First-principles data

| Crystal | Space group | Theory | Result |
|---|---|---|---|
| Ni₃AgO | Pm-3m | r2SCAN | states at the Fermi level per eV per atom of its element (Ni 3d) 0.70; states at the Fermi level per eV per atom of its element (Ag 4d) 0.039; states at the Fermi level per eV per atom of its element (O 2p) 0.12 |
| CaAu₂Ga | P6₃/mmc | r2SCAN | states at the Fermi level per eV per atom of its element (Ca 3d) 0.26; states at the Fermi level per eV per atom of its element (Au 5d) 0.065; states at the Fermi level per eV per atom of its element (Ga 4s) 0.060; states at the Fermi level per eV per atom of its element (Ga 4p) 0.62 |